Calculated properties

## monoclinic Ca₂AsPO₇ in Cm, monoclinic, n-type carriers
HSE06 + spin-orbit coupling results
thermoelectric power at 600 K and a carrier density of 1e+18 cm⁻³: -507 μV K⁻¹
thermoelectric power at 600 K and a carrier density of 1e+19 cm⁻³: -311 μV K⁻¹
thermoelectric power at 600 K and a carrier density of 1e+20 cm⁻³: -134 μV K⁻¹

## chalcopyrite CdGeAs2 in I-42d, electrons
r2SCAN + spin-orbit coupling results
remark: The undoped crystal's own electrons and holes change the coefficient by 10 μV/K or more up to 10¹⁸ per cm³ at 600 K and up to 10¹⁸ at 900 K, and the second set's often at heavier doping and lower temperature too. Those values hang on the gap, and on giving electrons and holes the same relaxation time. r2SCAN usually makes a gap too narrow. HSE06 gives these bands a gap of 0.52 eV
thermoelectric power at 600 K and a carrier density of 1e+18 cm⁻³: -132 μV K⁻¹
thermoelectric power at 600 K and a carrier density of 1e+19 cm⁻³: -67 μV K⁻¹

## SmTiO3Cl in C2/m, holes
r2SCAN + spin-orbit coupling results
thermoelectric power at 600 K and a carrier density of 1e+18 cm⁻³: 840 μV K⁻¹
thermoelectric power at 600 K and a carrier density of 1e+19 cm⁻³: 641 μV K⁻¹
thermoelectric power at 600 K and a carrier density of 1e+20 cm⁻³: 443 μV K⁻¹
thermoelectric power at 600 K and a carrier density of 1e+21 cm⁻³: 243 μV K⁻¹

## tetragonal La₃MoN₅ in I4/mcm, tetragonal, n-type carriers
r2SCAN + spin-orbit coupling results
remark: The undoped crystal's own electrons and holes change the coefficient by 10 μV/K or more up to 10¹⁹ per cm³ at 900 K, and the second set's often at heavier doping and lower temperature too. Those values hang on the gap, and on giving electrons and holes the same relaxation time. r2SCAN usually makes a gap too narrow. HSE06 gives these bands a gap of 1.48 eV
thermoelectric power at 600 K and a carrier density of 1e+18 cm⁻³: -704 μV K⁻¹
thermoelectric power at 600 K and a carrier density of 1e+19 cm⁻³: -508 μV K⁻¹
thermoelectric power at 600 K and a carrier density of 1e+20 cm⁻³: -313 μV K⁻¹
thermoelectric power at 600 K and a carrier density of 1e+21 cm⁻³: -135 μV K⁻¹

## orpiment (As2S3) in P21/c, electrons
HSE06 + spin-orbit coupling results
thermoelectric power at 600 K and a carrier density of 1e+18 cm⁻³: -710 μV K⁻¹
thermoelectric power at 600 K and a carrier density of 1e+19 cm⁻³: -512 μV K⁻¹
thermoelectric power at 600 K and a carrier density of 1e+20 cm⁻³: -314 μV K⁻¹
thermoelectric power at 600 K and a carrier density of 1e+21 cm⁻³: -123 μV K⁻¹

## rock-salt YBi in Fm3̄m, cubic, n-type carriers
r2SCAN + spin-orbit coupling results
remark: The undoped crystal's own electrons and holes change the coefficient by 10 μV/K or more up to 10²¹ per cm³ at 300 K, up to 10²¹ at 600 K and up to 10²¹ at 900 K, and the second set's often at heavier doping and lower temperature too. Those values hang on the overlap, and on giving electrons and holes the same relaxation time. r2SCAN can close a real gap. HSE06 gives these bands no gap
thermoelectric power at 600 K and a carrier density of 1e+18 cm⁻³: -13 μV K⁻¹
thermoelectric power at 600 K and a carrier density of 1e+19 cm⁻³: -13 μV K⁻¹
thermoelectric power at 600 K and a carrier density of 1e+20 cm⁻³: -14 μV K⁻¹
thermoelectric power at 600 K and a carrier density of 1e+21 cm⁻³: -17 μV K⁻¹

## CsCl-type RhAl, n-type carriers
r2SCAN + spin-orbit coupling results
remark: The undoped crystal's own electrons and holes change the coefficient by 10 μV/K or more up to 10²¹ per cm³ at 300 K, up to 10²¹ at 600 K and up to 10²¹ at 900 K, and the second set's often at heavier doping and lower temperature too. Those values hang on the overlap, and on giving electrons and holes the same relaxation time. HSE06 gives these bands no gap
thermoelectric power at 600 K and a carrier density of 1e+18 cm⁻³: -8 μV K⁻¹
thermoelectric power at 600 K and a carrier density of 1e+19 cm⁻³: -8 μV K⁻¹
thermoelectric power at 600 K and a carrier density of 1e+20 cm⁻³: -8 μV K⁻¹
thermoelectric power at 600 K and a carrier density of 1e+21 cm⁻³: -10 μV K⁻¹

## monoclinic Mg₃Hf₂TiN₆ in C2/m, monoclinic, n-type carriers
r2SCAN + spin-orbit coupling results
remark: The undoped crystal's own electrons and holes change the coefficient by 10 μV/K or more up to 10¹⁸ per cm³ at 900 K, and the second set's often at heavier doping and lower temperature too. Those values hang on the gap, and on giving electrons and holes the same relaxation time. r2SCAN usually makes a gap too narrow. HSE06 gives these bands a gap of 1.73 eV
thermoelectric power at 600 K and a carrier density of 1e+18 cm⁻³: -612 μV K⁻¹
thermoelectric power at 600 K and a carrier density of 1e+19 cm⁻³: -415 μV K⁻¹
thermoelectric power at 600 K and a carrier density of 1e+20 cm⁻³: -229 μV K⁻¹
thermoelectric power at 600 K and a carrier density of 1e+21 cm⁻³: -78 μV K⁻¹